PET-OMAD-S (machine-learned potential) run on Ga₅Sc₄Si₃ [Cm] (remark: doubtful: the cell and its end members may not have kept one structure) finished: energy of mixing from ScSi2 and ScGa2 in the Cmcm structure = 37.79 meV/atom